Computed values

clean α-Al2O3(1-102), surface Al atom (bonded to 5 O, and to O of the adsorbate; 0.1 Å below the adsorbate-free surface's top heavy atom; one of 2 alike) beside intact adsorbed acetic acid, adsorbed at a surface density of 0.82 × 10¹⁴ per cm² / HSE06 ΔSCF on r2SCAN+rVV10 geometries (remark: its calibration, in a metal, may not carry over; at best metastable, as a reacted form is lower) / core-level Al 2p3/2 binding energy (from the vacuum level of the adsorbate-free surface, calibrated to one measured line): 79.07 eV
Al(111) (clean surface), surface Al atom (bonded to 6 Al, and to N of the adsorbate; 0.5 Å above the adsorbate-free surface's top heavy atom) beside intact adsorbed SiH3(NMe2), adsorbed at a surface density of 0.91 × 10¹⁴ per cm² / r2SCAN ΔSCF on r2SCAN+rVV10 geometries (remark: its lab check passed, but had no case like this) / core-level Al 2p3/2 binding energy (from the Fermi level, calibrated to one measured line): 73.10 eV / core-level Al 2p3/2 binding-energy shift (relative to the substrate's own line): 0.45 eV / initial-state part of the Al 2p3/2 shift (relative to the substrate's own line): 0.51 eV / final-state (screening) part of the Al 2p3/2 shift (relative to the substrate's own line): -0.06 eV
F/AlN(0001) at θ = 0.75 F per surface Al, surface Al atom (bonded to 3 N and F; 1.8 Å below the adsorbate-free surface's top heavy atom; one of 2 alike) beside reacted HBr (split into Br (on Al) and H (on F)), adsorbed at a surface density of 1.00 × 10¹⁴ per cm² / r2SCAN ΔSCF on r2SCAN+rVV10 geometries (remark: its lab check passed, but had no case like this; the slab has an unscreened polarization field; the slab's own field lowers the top's lines by roughly 0.55 eV against the substrate's; its calibration, in a metal, may not carry over; other products may be lower) / core-level Al 2p3/2 binding energy (from the vacuum level of the adsorbate-free surface, calibrated to one measured line): 81.00 eV